At the PBE level, cubic Sr2ScTaO6 in Fm-3m shows a density ρ of 6.09 g/cc and an atomisation energy per atom of 6.60 eV/atom. At the r²SCAN+rVV10 level, Li4MnGaSb3 in Pmmn shows a calculated Eg^dir of 0.44 eV.